* Al2Fe7 in P-3m1, No. 164: HSE03 density of states within about 0.2 eV of the Fermi level 0.365 states/eV per atom, spin polarisation near the Fermi level -28.04 %, largest spin moment on one atom 3.032 μB
* Ir6TaZr in P4/mmm, No. 123: WC density of states within about 0.2 eV of the Fermi level 0.504 states/eV per atom